Compound, Space group, Theory, Bulk modulus B [GPa]
Al3CuPt4, "P3m1, No. 156", MACE-MPA-0 (machine-learned potential), 167